Computed values

MoW₂Nb (Fm3̄m) by SOGGA -> computed band-gap energy 0.00 eV
Hf₆C (P3̄1m), neutral vacant Hf site (VHf), C-rich case, periodic cell with 28 atoms by SevenNet-0 (machine-learned potential) -> defect formation enthalpy ΔH_f 2.29 eV
Hf2TaSe6 (R-3), sheet, 2 layers by r2SCAN+D3(BJ) -> computed band-gap energy 0.00 eV
Mo₅V₄ (I4/mmm), (100)-oriented surface, 9.1-Å-thick slab by DFT-HSE06 -> electron work function 3.61 eV
TaTi2Fe (Ama2) by MACE-MPA-0 (machine-learned potential) (remark: doubtful: it relaxed to a cell whose proportions differ from the given one's by over 8%) -> bulk modulus 130 GPa
ZnPo (F-43m), (110) surface, 15.5 Å film by DFT-PBEsol -> valence band maximum below the vacuum level 4.65 eV
B2 FeCo by DFT-PBEsol -> mean density of states in a window of roughly ±0.4 eV centred on E_F 0.899 states/eV per atom, spin polarization near E_F -66.46 %, maximum site-projected spin moment 2.701 μ_B; vs expt.: ordered moment 2.9 μB (for Fe, ordered alloy, neutron diffraction and magnetometer)
Mg4IrZn (I4/mcm), Pt substituting for Ir, 1 in 8 by DFT-HSE06 -> mean density of states in a window of roughly ±0.4 eV centred on E_F 0.350 states/eV per atom